Computed values

At the PET-OMat-S (machine-learned potential) level, Cd2MgPbSe6Zn2 in Cm, No. 8 shows a bulk modulus of 36 GPa. According to rVV10, C2GeO4 in C2/c, No. 15 has a bulk modulus of 17 GPa. At the DFT-PBEsol level, Ag3AuPdSn in P1, No. 1 shows a bulk modulus of 130 GPa. According to DFT-HSE06, Lu2N3Zr in P-3m1, No. 164 has a bulk modulus of 214 GPa.